{"compound": "Ru(0001) (clean)", "system": "band of the skeletal bend at Ru bonded to C and 9 Ru (mixed with the skeletal bend at CH2 bonded to C and three Ru; antisymmetric Ru-C stretch of CH2 bonded to C and three Ru; one mode per cell) at the reacting site before the step Et* → CH2=CH2* + H* (earlier: Et is adsorbed alone), 1.0 nm² cell", "method": "DFT (PBEsol)", "remark": "such values missed their lab check in r2SCAN+rVV10", "ω_harm [cm⁻¹]": 331}
{"compound": "α-cristobalite SiO2(101) with 4.9 single silanols per nm²", "system": "loss peak (mostly the symmetric O-H stretch of hydrogen-bonded OH2 bonded to La) in the infrared difference spectrum (after less before, reacting groups only, field normal to the surface, 20 cm-1 line width) of the step La-O-H* + HfCl4 → La-O-HfCl3* + HCl (earlier: LaCp3 binds at O-H and loses Cp as CpH, then H2O replaces the grafted group's Cp with OH, releasing CpH (twice)), 1.6 nm² cell", "method": "r2SCAN+rVV10", "remark": "such values missed their lab check in r2SCAN+rVV10; other bonds also changed, which the equation doesn't show; the product may have lower forms", "ω_harm [cm⁻¹]": 3598}
{"compound": "β-Si3N4(0001) with 6.0 NH2 and 6.0 NH per nm²", "system": "band of the antisymmetric stretch of H bonded to two B (one mode per cell) at the reacting site after the step N-H* + B2H6 → N-B2H5* + H2, 1.5 nm² cell", "method": "rev-vdW-DF2", "remark": "such values missed their lab check in r2SCAN+rVV10; the product may have lower forms", "ω_harm [cm⁻¹]": 1663}
{"compound": "amorphous InGaZnO4 with a surface OH density of 6.9 nm⁻²", "system": "band of the O-H stretch of hydrogen-bonded OH bonded to two Zn (one mode per cell) at the reacting site after the step O-H* + WF6 → O-WF5* + HF, 1.2 nm² cell", "method": "r2SCAN+rVV10", "remark": "such values missed their lab check in r2SCAN+rVV10; one small patch, and a learned potential made the glass; the product may have lower forms", "ω_harm [cm⁻¹]": 3700, "harmonic band position after H → D exchange [cm⁻¹]": 2695}
{"compound": "aminated monoclinic-phase HfO2(001) surface with 3.8 nm⁻² bridging NH2 plus 3.8 nm⁻² bridging OH", "system": "band of the bend of OH bonded to two Hf (the lower in wavenumber of 2 such; one mode per cell) at the reacting site before the step N-H* + SiMe3(NMe2) → N-SiMe3* + HNMe2, 1.1 nm² cell", "method": "rev-vdW-DF2", "remark": "such values missed their lab check in r2SCAN+rVV10", "ω_harm [cm⁻¹]": 834}
{"compound": "Si(110) with adsorbed H covering the rest of the surface", "system": "band of the bend of SiH bonded to Ge and two Si (2 modes per cell) at the reacting site after the step GeH4(g) → GeH3* + H* (at two bonded surface atoms (bare Ge and bare Ge)), 1.3 nm² cell", "method": "r2SCAN+rVV10", "remark": "the product may have lower forms", "harmonic vibrational frequency (intensity-weighted average) [cm⁻¹]": 627, "harmonic band position after H → D exchange [cm⁻¹]": 472}
{"compound": "GaN", "system": "sulfur at the nitrogen position, charge +1, C3v symmetry, local vibrational mode: the 2nd highest of 2, 2-fold degenerate, in a phonon gap", "method": "PBEsol at r2SCAN's lattice", "remark": "its lab check passed, but had no case like this", "harmonic vibrational wavenumber [cm⁻¹]": 392}